Simulation summary

| Crystal | Symmetry | System | Functional | Result |
|---|---|---|---|---|
| Cd3BeS4 | Pmn21 | - | HSE06 hybrid DFT | computed smallest direct gap 2.75 eV; computed SOC-corrected band gap 2.74 eV; mass per unit volume 4.46 g/cm3; E_hull (compound itself excluded from the hull) 29 meV per atom |
| HgGa4As4S | R3m | - | HSE06 with spin-orbit coupling where it matters, over all directions | electron effective mass 0.08 m_0 |
| kyawthuite (bismuth antimonate) | - | (100)-oriented surface | r²SCAN+rVV10 | surface energy per unit area 0.96 J m-2 |
| LaGaSe2 | Pm | temperature: 600, bands: hse06, doping: 19 | Boltzmann transport at a constant relaxation time (r²SCAN's bands fitted to HSE06's, with spin-orbit coupling) | n-type Seebeck coefficient S (10¹⁹ cm⁻³, 600 K, CRTA) -337 μV/K; electron conductivity effective mass at 600 K and a carrier concentration of 10¹⁹ cm⁻³ 0.48 m_0; Fermi surface complexity factor at an electron concentration of 10¹⁹ cm⁻³ and 600 K 1.7; n-type PF_max (600 K, τ = 10 fs) 13.0 μW/(cm K²); best-axis power factor S²σ at optimal electron doping at 600 K for a relaxation time of 10 fs 20.3 μW/(cm K²); best-to-worst-axis S²σ ratio at 600 K, at the electron concentration that maximises the best-axis S²σ 7.5 |
| Ti6ZnSn | P-6m2 | - | r2SCAN meta-GGA | net spin moment 0.01 μB per atom |
| Sc2TeI2 | R-3m | - | r²SCAN+D4 | mass per unit volume 5.09 g/cm3; E_hull (compound itself excluded from the hull) 13 meV per atom; DOS at E_F 0.52 per eV per atom |
| CsBi3Se5 | Pnma | - | HSE06 hybrid DFT | computed bandgap 1.49 eV |
| γ-Fe2WO6 | - | - | a learned potential, harmonic, on a structure that the potential relaxed and DFT didn't | lowest Γ-point optical phonon frequency from a machine-learned potential (negative if imaginary) 27 cm-1; MLIP highest zone-center phonon frequency without the non-analytical correction 856 cm-1; phonon ω_min over cell-doubling q (ML potential, < 0 if imaginary) 22 cm-1; imaginary soft-mode frequency from an ML potential (most negative value, 0 if none) 0 cm-1; highest phonon wavenumber calculated with a machine-learning force field 856 cm-1; first moment of the normalised phonon DOS from a machine-learned potential 378 cm-1 |
| ZnHfN2 | P3m1 | start: r²SCAN | GW (G₀W₀@r²SCAN) | computed bandgap 3.37 eV |
| CoAsS | Pmn21 | - | r2SCAN meta-GGA | bulk modulus B_0 141 GPa |
| TiMo7 (211) | P4/mmm | - | r2SCAN meta-GGA | WF 3.77 eV |
| AcTiO3 | Pm-3m | - | r2SCAN meta-GGA | mass per unit volume 8.40 g/cm3; E_hull (compound itself excluded from the hull) 5 meV per atom; cohesive energy E_c 6.85 eV per atom; DOS at E_F 0.35 per eV per atom |
| CaAuGa | Pnma | - | r²SCAN, intrinsic part, bands filled at 300 K | r²SCAN intrinsic SHC for a spin current polarized along its flow direction 237 ħ/e S/cm; spin Hall conductivity σ_SH from the r2SCAN meta-GGA 265 ħ/e S/cm |
| PbFeO(BO3) | Pnma | - | r²SCAN+U | net spin moment 0.00 μB per atom |
| K2TeOF4 | Cmcm | - | r²SCAN+rVV10 | enthalpy of formation -2.48 eV per atom |
| Sr2V3O9 | Cc | - | r²SCAN+U | maximum on-site magnetic moment 0.71 Bohr magnetons; magnetic polarization J 0.00 T; min(E_non-FM) − E_FM -4 meV per magnetic atom |
| perovskite YTiO3 (100) | Pnma | - | r2SCAN meta-GGA | E_vac − E_VBM 3.23 eV |
| Fe4Ti2O9 | P1 | - | r²SCAN+U | G-modulus 72 GPa; Young's modulus (Y) 192 GPa |
| Lu2S3 | R-3c | - | r2SCAN meta-GGA | G-modulus 35 GPa; Young's modulus (Y) 91 GPa |
| ternary skutterudite Ge3Ir2S3 (0001) | - | - | r2SCAN meta-GGA | surface energy per unit area 1.15 J m-2 |
| Zr2CO | C2/c | - | linear response in r²SCAN | electron-phonon interaction constant λ 0.51 |
| Sr8V6O19 | C2 | - | r²SCAN+U | bulk modulus B_0 141 GPa |
| BaY3F11 | P-1 | - | r2SCAN meta-GGA | mass per unit volume 5.02 g/cm3; E_hull (compound itself excluded from the hull) 48 meV per atom; cohesive energy E_c 6.00 eV per atom |
| ZnGaAsS | R3m | - | Boltzmann equation in r²SCAN | relative coherence contribution to the lattice thermal conductivity at 300 K (BTE, r2SCAN) 0.54 %; ratio of maximum to minimum directional lattice thermal conductivity at 300 K from the Boltzmann transport equation with the r2SCAN functional 1.02; minimum over directions of the r2SCAN lattice thermal conductivity (LTC) at 300 K 20.0 W m-1 K-1; mean relative phonon linewidth at 300 K (BTE, r2SCAN) 1.42 %; Tr(κ_L)/3 at 300 K from DFT (r2SCAN) and the Boltzmann transport equation 20.29 W m-1 K-1 |